Calculated properties

SOGGA gives sodium copper trifluoride (space group Pnma) (remark: doubtful: it includes the strain energy of another functional's geometry) an enthalpy of formation of -2.0 eV/atom.

DFT-PBEsol gives the (110) surface of TiCo2Ge (space group Fm-3m) (6.1 Å film) an average DOS within approximately ±0.2 eV of the Fermi level of 0.699 states/eV per atom, a spin polarization near E_F of -2.86 % and a largest local magnetic moment (spin contribution) of 0.298 Bohr magnetons.